Calculations on the Si vacancy in tantalum silicide Ta2Si in I4/mcm with r2SCAN + transition-state theory with r2SCAN vibrations (remark: this method missed its lab check on diffusion in compounds) yield a log10 of the defect diffusion coefficient along the c axis in cm²/s at 300 °C of -14.8. Calculations on paired Al and V vacancies in Al-V compound Al3V in I4/mmm (D0₂₂ phase) with r2SCAN + transition-state theory with r2SCAN vibrations (remark: this method missed its lab check on diffusion in compounds; a lower path may exist; uses lower magnetic states in which it wasn't relaxed) yield a log10 of the defect diffusion coefficient along the c axis in cm²/s at 300 °C of -24.4. With r2SCAN + transition-state theory with r2SCAN vibrations, we obtain for the Al vacancy on fcc Al(311) (ideal cut) (remark: this method missed its lab check on pure metals' adatoms) a base-10 logarithm of the defect diffusion coefficient (cm²/s) across [0-11] at 300 °C of -8.0, a log₁₀(δD_s,⊥ / cm³ s⁻¹) at 100 °C, perpendicular to [0-11] of -22.8, a log₁₀(δD_s,⊥ / cm³ s⁻¹) at 300 °C, perpendicular to [0-11] of -17.7 and a log₁₀(δD_s,⊥ / cm³ s⁻¹) at 400 °C, perpendicular to [0-11] of -16.3. Calculations on a single calcium atom adsorbed on the Al-terminated (101) facet of I4/mmm-structured Al4Ca (most stable termination, unreconstructed) with PBEsol + transition-state theory with r2SCAN vibrations (remark: the same calculation in r2SCAN missed its lab check on pure metals' adatoms; a lower path may exist; this ideal face wouldn't be stable in equilibrium) yield a log10 of the defect diffusion coefficient along [010] in cm²/s at 300 °C of -13.8. With r2SCAN + transition-state theory with r2SCAN vibrations, we obtain for the Si vacancy on Hf/Si-terminated CuAl2-type Hf2Si(101) (ideal cut, lowest-energy termination) (remark: this method missed its lab check on pure metals' adatoms; uses lower magnetic states in which it wasn't relaxed; this ideal face wouldn't be stable in equilibrium) a log10 of the defect diffusion coefficient along [-1-11] in cm²/s at 300 °C of -21.2, a log10 of the surface mass-transport diffusivity δD (cm³/s) at 100 °C along [-1-11], stoichiometric crystal of -60.9, a log10 of the surface mass-transport diffusivity δD (cm³/s) at 300 °C along [-1-11], stoichiometric crystal of -42.6 and a log10 of the surface mass-transport diffusivity δD (cm³/s) at 400 °C along [-1-11], stoichiometric crystal of -37.5. Calculations on the Al adatom on Al-terminated D023 Al3Zr(001) (most stable termination, unreconstructed) with PBEsol + transition-state theory with r2SCAN vibrations (remark: the same calculation in r2SCAN missed its lab check on pure metals' adatoms; this ideal face wouldn't be stable in equilibrium) yield a log10 of the defect diffusion coefficient in cm²/s at 300 °C of -7.9, a log10(δD_s / cm³ s⁻¹) at 100 °C, stoichiometric crystal of -21.8, a log10(δD_s / cm³ s⁻¹) at 300 °C, stoichiometric crystal of -17.9 and a log10(δD_s / cm³ s⁻¹) at 400 °C, stoichiometric crystal of -16.8. Calculations on the Mo adatom on bcc Mo(110) (ideal cut) with r2SCAN + transition-state theory with r2SCAN vibrations (remark: this method missed its lab check) yield a log10 of the defect diffusion coefficient along [001] in cm²/s at 300 °C of -7.9, a base-10 logarithm of the surface mass-transport coefficient δD in cm³ s⁻¹ in the [001] direction at 100 °C of -33.9, a base-10 logarithm of the surface mass-transport coefficient δD in cm³ s⁻¹ in the [001] direction at 300 °C of -25.6 and a base-10 logarithm of the surface mass-transport coefficient δD in cm³ s⁻¹ in the [001] direction at 400 °C of -23.3. With RPBE + transition-state theory with r2SCAN vibrations, we obtain for Si on Rh's site paired with one Rh vacancy in RhSi in Pnma (remark: the same calculation in r2SCAN missed its lab check on diffusion in compounds; a lower path may exist) a lg D of the migrating defect in the [010] direction (b axis), D in cm² s⁻¹, 300 °C of -21.7. Calculations on the Al vacancy on Al/Cu-terminated D513 Cu2Al3(10-10) (ideal cut, lowest-energy termination) with r2SCAN + transition-state theory with r2SCAN vibrations (remark: this method missed its lab check on pure metals' adatoms; its lowest form is Cu vacancy plus Cu on Al's site; a lower form of the defect may exist; this ideal face wouldn't be stable in equilibrium) yield a base-10 logarithm of the defect diffusion coefficient (cm²/s) across [010] at 300 °C of -18.0, a lg(δD) for surface mass transport, δD in cm³/s, T = 100 °C, across [010], stoichiometric crystal of -41.4, a lg(δD) for surface mass transport, δD in cm³/s, T = 300 °C, across [010], stoichiometric crystal of -29.8 and a lg(δD) for surface mass transport, δD in cm³/s, T = 400 °C, across [010], stoichiometric crystal of -26.6. Calculations on the aluminum vacancy at a C15-structured Al2Ca surface with (100) orientation and an outermost Ca layer (most stable termination, unreconstructed) with PBEsol + transition-state theory with r2SCAN vibrations (remark: the same calculation in r2SCAN missed its lab check on pure metals' adatoms; its lowest form is Ca vacancy plus Ca on Al's site; this ideal face wouldn't be stable in equilibrium) yield a log10 of the single-defect diffusivity D in cm²/s at T = 300 °C along the slower of two orthogonal in-plane directions of -16.6, a log₁₀[δ_s D_s/(cm³ s⁻¹)] for surface mass transport at T = 100 °C along the slower of two perpendicular surface axes, stoichiometric bulk composition of -37.7, a log₁₀[δ_s D_s/(cm³ s⁻¹)] for surface mass transport at T = 300 °C along the slower of two perpendicular surface axes, stoichiometric bulk composition of -27.8 and a log₁₀[δ_s D_s/(cm³ s⁻¹)] for surface mass transport at T = 400 °C along the slower of two perpendicular surface axes, stoichiometric bulk composition of -25.1. With PBEsol + transition-state theory with r2SCAN vibrations, we obtain for V_Al on the Al–Lu-terminated L1_2 Al3Lu(111) surface (unreconstructed surface) (remark: the same calculation in r2SCAN missed its lab check on pure metals' adatoms; this ideal face wouldn't be stable in equilibrium) a log10 of the defect diffusion coefficient in cm²/s at 300 °C of -11.0, a log10(δD_s / cm³ s⁻¹) at 100 °C, stoichiometric crystal of -36.5, a log10(δD_s / cm³ s⁻¹) at 300 °C, stoichiometric crystal of -26.8 and a log10(δD_s / cm³ s⁻¹) at 400 °C, stoichiometric crystal of -24.1. With PBEsol + transition-state theory with r2SCAN vibrations, we obtain for the Cu adatom on Al-terminated C2/m CuAl(110) (ideal cut, lowest-energy termination, cell with β = 125°) (remark: the same calculation in r2SCAN missed its lab check on pure metals' adatoms; its lowest form is Cu on Al's site plus Al adatom; this ideal face wouldn't be stable in equilibrium) a log10 of the defect diffusion coefficient along [1-10] in cm²/s at 300 °C of -7.4, a log10 of the surface mass-transport diffusivity δD (cm³/s) at 100 °C along [1-10], stoichiometric crystal of -21.7, a log10 of the surface mass-transport diffusivity δD (cm³/s) at 300 °C along [1-10], stoichiometric crystal of -17.4 and a log10 of the surface mass-transport diffusivity δD (cm³/s) at 400 °C along [1-10], stoichiometric crystal of -16.2. With RPBE + transition-state theory with r2SCAN vibrations, we obtain for Al_Ni-V_Ni pair in Al-Ni compound Al3Ni in Pnma (remark: the same calculation in r2SCAN missed its lab check on diffusion in compounds; a lower path may exist) a base-10 logarithm of the a-axis defect diffusivity in cm²/s at 300 °C of -22.8. With RPBE + transition-state theory with r2SCAN vibrations, we obtain for a single Si vacancy on TiSi2(001) (C49 phase, Si/Ti termination) (unreconstructed surface) (remark: the same calculation in r2SCAN missed its lab check on pure metals' adatoms; this ideal face wouldn't be stable in equilibrium) a base-10 logarithm of the defect diffusion coefficient (cm²/s) across [100] at 300 °C of -18.2, a lg(δD) for surface mass transport, δD in cm³/s, T = 100 °C, across [100], stoichiometric crystal of -47.0, a lg(δD) for surface mass transport, δD in cm³/s, T = 300 °C, across [100], stoichiometric crystal of -33.8 and a lg(δD) for surface mass transport, δD in cm³/s, T = 400 °C, across [100], stoichiometric crystal of -30.1. With PBEsol + transition-state theory with r2SCAN vibrations, we obtain for Si_Rh-V_Rh pair in rhodium silicide Rh2Si in Pnma (remark: the same calculation in r2SCAN missed its lab check on diffusion in compounds) a base-10 logarithm of the a-axis defect diffusivity in cm²/s at 300 °C of -13.0. With PBEsol + transition-state theory with r2SCAN vibrations, we obtain for the Si vacancy defect on the MnP-type NiSi(010) surface terminated by both Ni and Si atoms (unreconstructed surface) (remark: the same calculation in r2SCAN missed its lab check on pure metals' adatoms; its lowest form is 2 × Si vacancy plus Si on Ni's site plus Ni adatom; a lower form of the defect may exist; this ideal face wouldn't be stable in equilibrium) a log10 of the defect diffusion coefficient along [100] in cm²/s at 300 °C of -8.1, a log10 of the surface mass-transport diffusivity δD (cm³/s) at 100 °C along [100], stoichiometric crystal of -32.2, a log10 of the surface mass-transport diffusivity δD (cm³/s) at 300 °C along [100], stoichiometric crystal of -24.3 and a log10 of the surface mass-transport diffusivity δD (cm³/s) at 400 °C along [100], stoichiometric crystal of -22.2. With r2SCAN + transition-state theory with r2SCAN vibrations, we obtain for Al_Au-V_Au pair in Au-Al compound AuAl in P2_1/m (unit cell angle β = 92°) (remark: this method missed its lab check on diffusion in compounds; a lower path may exist; the path runs obliquely to this direction) a log₁₀(D_def/(cm² s⁻¹)) at 300 °C across (001) of -13.5. With PBEsol + transition-state theory with r2SCAN vibrations, we obtain for the Al adatom on the Al-terminated (111) surface of CsCl-type RhAl (most stable termination, unreconstructed) (remark: the same calculation in r2SCAN missed its lab check on pure metals' adatoms; this ideal face wouldn't be stable in equilibrium) a log10 of the defect diffusion coefficient in cm²/s at 300 °C of -9.7. Calculations on paired Al and Ta vacancies in Al-Ta compound Al3Ta in I4/mmm (D0₂₂ phase) with RPBE + transition-state theory with r2SCAN vibrations (remark: the same calculation in r2SCAN missed its lab check on diffusion in compounds; a lower path may exist) yield a log10 of the defect diffusion coefficient along the c axis in cm²/s at 300 °C of -29.4. With PBEsol + transition-state theory with r2SCAN vibrations, we obtain for the Si vacancy on Si-terminated fluorite CoSi2(311) (most stable termination, unreconstructed) (remark: the same calculation in r2SCAN missed its lab check on pure metals' adatoms; the vibrations may not be converged with the k-points; this ideal face wouldn't be stable in equilibrium) a log10 of the defect diffusion coefficient along [0-11] in cm²/s at 300 °C of -6.9, a log10 of the surface mass-transport diffusivity δD (cm³/s) at 100 °C along [0-11], stoichiometric crystal of -23.5, a log10 of the surface mass-transport diffusivity δD (cm³/s) at 300 °C along [0-11], stoichiometric crystal of -19.3 and a log10 of the surface mass-transport diffusivity δD (cm³/s) at 400 °C along [0-11], stoichiometric crystal of -18.2. Calculations on an Ir interstitial in iridium silicide IrSi in Pnma with RPBE + transition-state theory with r2SCAN vibrations (remark: the same calculation in r2SCAN missed its lab check on diffusion in compounds; the perfect crystal would probably distort at 0 K; a lower path may exist; the crystal distorts easily, so it may depend on the cell) yield a base-10 logarithm of the a-axis defect diffusivity in cm²/s at 300 °C of -18.6. With r2SCAN + transition-state theory with r2SCAN vibrations, we obtain for Si_Ca-V_Ca pair in calcium silicide CaSi in Cmcm (remark: this method missed its lab check on diffusion in compounds; a lower path may exist; uses lower magnetic states in which it wasn't relaxed) a log10 of the defect diffusion coefficient along the c axis in cm²/s at 300 °C of -9.8. Calculations on the Al-site vacancy at the Al/Ru-terminated surface of the Os2Al3-type Ru2Al3(112) slab (most stable termination, unreconstructed) with RPBE + transition-state theory with r2SCAN vibrations (remark: the same calculation in r2SCAN missed its lab check on pure metals' adatoms; this ideal face wouldn't be stable in equilibrium; uses lower magnetic states in which it wasn't relaxed) yield a base-10 logarithm of the defect diffusion coefficient (cm²/s) across [-110] at 300 °C of -16.5, a lg(δD) for surface mass transport, δD in cm³/s, T = 100 °C, across [-110], stoichiometric crystal of -46.2, a lg(δD) for surface mass transport, δD in cm³/s, T = 300 °C, across [-110], stoichiometric crystal of -33.0 and a lg(δD) for surface mass transport, δD in cm³/s, T = 400 °C, across [-110], stoichiometric crystal of -29.3. With r2SCAN + transition-state theory with r2SCAN vibrations, we obtain for the NbSi2(11-20) surface Si vacancy (C40, Nb/Si-terminated) (most stable termination, unreconstructed) (remark: this method missed its lab check on pure metals' adatoms; its lowest form is Si vacancy plus Si on Nb's site plus Nb on Si's site; a lower path may exist; this ideal face wouldn't be stable in equilibrium) a base-10 logarithm of the defect diffusion coefficient (cm²/s) across [001] at 300 °C of -15.4, a lg(δD) for surface mass transport, δD in cm³/s, T = 100 °C, across [001], stoichiometric crystal of -45.5, a lg(δD) for surface mass transport, δD in cm³/s, T = 300 °C, across [001], stoichiometric crystal of -32.7 and a lg(δD) for surface mass transport, δD in cm³/s, T = 400 °C, across [001], stoichiometric crystal of -29.1. With RPBE + transition-state theory with r2SCAN vibrations, we obtain for an Os interstitial in osmium silicide OsSi in Pm-3m (remark: the same calculation in r2SCAN missed its lab check on diffusion in compounds; a lower path may exist) a log10 of the defect diffusion coefficient in cm²/s at 300 °C of -7.8. Calculations on Al on Sc's site paired with one Sc vacancy in ScAl in Pm-3m with r2SCAN + transition-state theory with r2SCAN vibrations (remark: this method missed its lab check on diffusion in compounds) yield a log10 of the defect diffusion coefficient in cm²/s at 300 °C of -15.7. With r2SCAN + transition-state theory with r2SCAN vibrations, we obtain for interstitial Si in LaSi2 in I41/amd (remark: this method missed its lab check on diffusion in compounds; a lower path may exist) a log10 of the basal-plane defect diffusion coefficient in cm²/s at 300 °C of -7.7. Calculations on the Al vacancy on Al/Y-terminated D019 Al3Y(0001) (unreconstructed surface) with PBEsol + transition-state theory with r2SCAN vibrations (remark: the same calculation in r2SCAN missed its lab check on pure metals' adatoms; this ideal face wouldn't be stable in equilibrium) yield a log10 of the defect diffusion coefficient in cm²/s at 300 °C of -9.0, a log10(δD_s / cm³ s⁻¹) at 100 °C, stoichiometric crystal of -28.6, a log10(δD_s / cm³ s⁻¹) at 300 °C, stoichiometric crystal of -21.8 and a log10(δD_s / cm³ s⁻¹) at 400 °C, stoichiometric crystal of -20.0. Calculations on a Si interstitial in scandium silicide ScSi in Cmcm with r2SCAN + transition-state theory with r2SCAN vibrations (remark: this method missed its lab check on diffusion in compounds) yield a log10 of the defect diffusion coefficient along the c axis in cm²/s at 300 °C of -13.2. With r2SCAN + transition-state theory with r2SCAN vibrations, we obtain for an Al interstitial in Al-Ti compound Al3Ti in I4/mmm (D0₂₂ phase) (remark: this method missed its lab check on diffusion in compounds) a log10 of the basal-plane defect diffusion coefficient in cm²/s at 300 °C of -11.9. Calculations on Zr_Si-V_Si pair in zirconium silicide ZrSi in Cmcm with r2SCAN + transition-state theory with r2SCAN vibrations (remark: this method missed its lab check on diffusion in compounds; a lower path may exist) yield a lg D of the migrating defect in the [010] direction (b axis), D in cm² s⁻¹, 300 °C of -39.3. Calculations on the hafnium adatom on the aluminum-terminated (101) face of D022-type Al3Hf (most stable termination, unreconstructed) with RPBE + transition-state theory with r2SCAN vibrations (remark: the same calculation in r2SCAN missed its lab check on pure metals' adatoms; its lowest form is Hf on Al's site plus Al adatom; a lower path may exist) yield a base-10 logarithm of the defect diffusion coefficient (cm²/s) across [010] at 300 °C of -14.2, a lg(δD) for surface mass transport, δD in cm³/s, T = 100 °C, across [010], stoichiometric crystal of -45.5, a lg(δD) for surface mass transport, δD in cm³/s, T = 300 °C, across [010], stoichiometric crystal of -33.1 and a lg(δD) for surface mass transport, δD in cm³/s, T = 400 °C, across [010], stoichiometric crystal of -29.6.